First-principles data

## YIn2Ga2 (I4/mmm)
PBEsol results
theoretical band-gap energy: 0.00 eV

## AlAgY (P-62m, #189), fixed YCuAl cell
HSE03+SOC results
theoretical band-gap energy: 0.00 eV

## CdLi2GeSe2Te2 (Fmm2, #42), (010) biaxial strain, ε_∥ = +2%, ε_⊥ = 0
M05 results
theoretical band-gap energy: 2.43 eV

## HfBa2S4 (I4/mmm, #139), (001) biaxial strain, ε = -1.5%
r²SCAN results
theoretical band-gap energy: 1.19 eV